Calculated properties

| Formula | Space group | Case | Theory | Result |
|---|---|---|---|---|
| Fe2CoPt2Ni3 | Pmmm | at 16 GPa | AM05 | total magnetic moment per atom 1.26 μB/atom |
| monoclinic In2HfSiO7 | No. 8 | +0.8% uniaxial strain along [001] | DFT-PBEsol | calculated bandgap 2.76 eV |